rVV10 gives TiWS2Te2 in P-6m2 a Hill-averaged shear modulus G_H of 23.12 GPa, an isotropic Young's modulus in the Voigt–Reuss–Hill (VRH) scheme of 59.45 GPa, a C11 of 128.2 GPa, a C12 of 36.05 GPa, a C13 of 19.36 GPa and a C33 of 53.30 GPa. PBEsol gives HgCd5S4Te2 in P1 a Hill-averaged shear modulus G_H of 15.95 GPa, an isotropic Young's modulus in the Voigt–Reuss–Hill (VRH) scheme of 43.51 GPa, a Hill-averaged Poisson ratio of 0.363, a longitudinal sound speed in the polycrystalline material of 3.600 km/s and a v_t (polycrystal) of 1.667 km/s. PET-OMat-S (machine-learned potential) predicts that Fe2As2O7 in C2/m (remark: doubtful: it relaxed to a cell whose proportions differ from the given one's by over 8%) has a Hill-averaged shear modulus G_H of 29.22 GPa, an isotropic Young's modulus in the Voigt–Reuss–Hill (VRH) scheme of 80.23 GPa, a Hill-averaged Poisson ratio of 0.373, a longitudinal sound speed in the polycrystalline material of 5.724 km/s, a v_t (polycrystal) of 2.576 km/s and a Θ_D (elastic) of 369.7 K. PET-OMat-S (machine-learned potential) predicts that K2ThSb2 in P-3m1 has a Hill-averaged shear modulus G_H of 11.40 GPa, an isotropic Young's modulus in the Voigt–Reuss–Hill (VRH) scheme of 27.91 GPa, a C11 of 45.55 GPa, a C12 of 15.88 GPa, a C13 of 11.45 GPa and a C33 of 13.74 GPa.